DFT results

Within rev-vdW-DF2, the band of the rock of CH3 bonded to C (mixed with the N-C stretch of CH2 bonded to C and N; C-C stretch of CH3 bonded to C; the 2nd highest in wavenumber of 3 such; one mode per cell) at the reacting site before the step O-H* + O-Hf(NEtMe)3* → (O)2Hf(NEtMe)2* + HNEtMe (earlier: Hf(NEtMe)4 binds at O-H and loses NEtMe as HNEtMe) on a-SiO$_2$ with 4.1 surface OH sites per nm² (cell area 1.5 nm²) (remark: not checked against measurements; one small patch, and a learned potential made the glass) is found to have an IR intensity per cell with the field normal to the surface of 1.8 km/mol.